First-principles data

| crystal | space group | system | functional | remark | result |
|---|---|---|---|---|---|
| tetragonal Sr4As2O | I4/mmm | - | r2SCAN+rVV10 and r2SCAN | - | Fröhlich α (electrons) 1.60; stabilisation energy of the electron polaron 39 meV; electron polaron effective mass 0.39 m₀; hole Fröhlich parameter α_h 2.79; binding energy of the hole polaron 69 meV; hole polaron effective mass 2.3 m₀ |
| tetragonal ordered In0.5Al0.5P | P-4m2 | electrons | r2SCAN with spin–orbit coupling | - | maximum PF/τ at room temperature 12 ×10¹⁰ W/(m K² s); maximum PF/τ at 600 K 42 ×10¹⁰ W/(m K² s); maximum PF/τ at 900 K 88 ×10¹⁰ W/(m K² s) |
| orthorhombic barium hexafluorohafnate | Cmme | - | r2SCAN | - | frequency of the most intense IR-active phonon 444 cm^-1; maximum IR mode intensity 483 km/mol; combined IR intensity of all vibrational modes 2294 km/mol; maximum polar LO phonon wavenumber 557 cm^-1 |
| trigonal Cs3As2Cl9 | P-3m1 | - | r2SCAN+rVV10 | - | average on-site force constant of Cs 26 N/m; average on-site force constant of As 143 N/m; average on-site force constant of Cl 53 N/m |
| tetragonal AGGS | I-4 | - | r2SCAN | - | maximum polar LO phonon wavenumber 411 cm^-1 |
| tetragonal Mg4TeSe2S | P-4m2 | at T = 300 K | r2SCAN+rVV10 | - | phonon thermal conductivity 9.7 W/m·K; isotope-pure lattice thermal conductivity (LTC) 10 W/m·K; phonon thermal conductivity for a grain size of 100 nm 5.3 W/m·K; lattice thermal diffusivity (D_lat) 6.8 mm²/s; volumetric heat capacity at constant volume 1.42 MJ/(m³ K); anharmonic linewidth/frequency (heat-capacity-weighted, %) 0.82 |
| Zr2TiNi2Pd2As4 | Pm | electrons | HSE06 with spin–orbit coupling | - | maximum PF/τ at room temperature 4.8 ×10¹⁰ W/(m K² s); maximum PF/τ at 600 K 11 ×10¹⁰ W/(m K² s); maximum PF/τ at 900 K 10 ×10¹⁰ W/(m K² s) |
| tetragonal CaMg2SbN | P4/mmm | - | r2SCAN | without LO-TO splitting | maximum zone-center phonon frequency (no LO-TO splitting) 408 cm^-1 |
| rhombohedral K2PbBe2F8 | R-3m | electrons | r2SCAN with spin–orbit coupling | - | Seebeck coefficient α for a doping density of 1e+18/cm³ at room temperature -719 uV/K; Seebeck coefficient α for a doping density of 1e+19/cm³ at room temperature -521 uV/K; Seebeck coefficient α for a doping density of 1e+20/cm³ at room temperature -324 uV/K; Seebeck coefficient α for a doping density of 1e+21/cm³ at room temperature -137 uV/K |
| cubic vacancy-ordered double perovskite rubidium hexaiodostannate | - | - | r2SCAN+rVV10 | has imaginary modes | largest imaginary phonon frequency -26 cm^-1 |
| monoclinic BiMgO3 | P2_1/c | holes | HSE06 with spin–orbit coupling | - | maximum PF/τ at room temperature 14 ×10¹⁰ W/(m K² s); maximum PF/τ at 600 K 25 ×10¹⁰ W/(m K² s); maximum PF/τ at 900 K 30 ×10¹⁰ W/(m K² s) |
| tetragonal AgCd2AlSe4 | I-42m | holes | HSE06 with spin–orbit coupling | - | (S²σ/τ)_max at room temperature subject to abs(S) ≥ 100 μV/K 14 ×10¹⁰ W/(m K² s) |
| SrAgAlF6 | P-31c | electrons | r2SCAN with spin–orbit coupling | - | Seebeck coefficient α for a doping density of 1e+18/cm³ at 600 K -516 uV/K; Seebeck coefficient α for a doping density of 1e+19/cm³ at 600 K -319 uV/K; Seebeck coefficient α for a doping density of 1e+20/cm³ at 600 K -143 uV/K |
| orthorhombic Y2Te2Se | Ibam | - | r2SCAN+rVV10 | has imaginary modes; may be too low, without LO-TO splitting | highest phonon frequency ω_max 236 cm^-1 |
| monoclinic Ba2FeO4 | P2_1/c | - | r2SCAN+U | - | ΔE_f -2.41 eV atom⁻¹ |
| FeCo3 | Fm-3m | - | r2SCAN | - | one-dimensional rms displacement of Fe atoms at 0 K 0.039 Å; one-dimensional rms displacement of Co atoms at 0 K 0.039 Å |
| wurtzite aluminum antimonide | - | holes | HSE06 with spin–orbit coupling | - | Seebeck coefficient α for a doping density of 1e+18/cm³ at 900 K 563 uV/K; Seebeck coefficient α for a doping density of 1e+19/cm³ at 900 K 369 uV/K; Seebeck coefficient α for a doping density of 1e+20/cm³ at 900 K 194 uV/K |
| Mg2BN2Br | C2/c | - | r2SCAN | - | lattice vibrational free energy at 50 K 81 meV per atom; lattice vibrational free energy at 100 K 79 meV per atom; lattice vibrational free energy at 200 K 68 meV per atom; lattice vibrational free energy at 298 K 50 meV per atom; lattice vibrational free energy at 600 K -38 meV per atom; lattice vibrational free energy at 1000 K -209 meV per atom |
| cubic Cu2MoO4 | Fd-3m | holes | HSE06 with spin–orbit coupling | - | Seebeck coefficient α for a doping density of 1e+18/cm³ at room temperature 724 uV/K; Seebeck coefficient α for a doping density of 1e+19/cm³ at room temperature 527 uV/K; Seebeck coefficient α for a doping density of 1e+20/cm³ at room temperature 338 uV/K; Seebeck coefficient α for a doping density of 1e+21/cm³ at room temperature 181 uV/K |
| InBF4 | Pnma | electrons | HSE06 with spin–orbit coupling | - | Seebeck coefficient α for a doping density of 1e+18/cm³ at 600 K -617 uV/K; Seebeck coefficient α for a doping density of 1e+19/cm³ at 600 K -419 uV/K; Seebeck coefficient α for a doping density of 1e+20/cm³ at 600 K -228 uV/K; Seebeck coefficient α for a doping density of 1e+21/cm³ at 600 K -86 uV/K |
| tetragonal Mg6CdZnO8 | P4/mmm | electrons | HSE06 with spin–orbit coupling | - | Seebeck coefficient α for a doping density of 1e+18/cm³ at 900 K -496 uV/K; Seebeck coefficient α for a doping density of 1e+19/cm³ at 900 K -300 uV/K; Seebeck coefficient α for a doping density of 1e+20/cm³ at 900 K -126 uV/K |
| hexagonal NaLa2(CO3)3F | P-6m2 | - | r2SCAN | - | maximum thickness-shear electromechanical coupling coefficient k² 6.5 %; highest transverse thin-film piezoelectric coefficient e_31,f 0.83 C/m2; highest figure of merit for piezoelectric energy harvesting 6.8 GPa |
| triclinic InAsO4·H2O | P-1 | - | r2SCAN | - | static dielectric constant ε_0 7.9 |
| orthorhombic SrIn | Fdd2 | - | r2SCAN with spin–orbit coupling | The undoped crystal's own electrons and holes change the coefficient by 10 μV/K or more up to 10²⁰ per cm³ at 300 K, up to 10²¹ at 600 K and up to 10²¹ at 900 K, and the second set's often at heavier doping and lower temperature too. Those values, of which some even have their sign reversed, hang on the overlap, and on giving electrons and holes the same relaxation time. r2SCAN can close a real gap. HSE06 gives these bands no gap | ratio of electrical conductivity to relaxation time at room temperature without doping 18 ×10¹⁸ per Ω m s; ratio of electrical conductivity to relaxation time at 600 K without doping 23 ×10¹⁸ per Ω m s; ratio of electrical conductivity to relaxation time at 900 K without doping 31 ×10¹⁸ per Ω m s |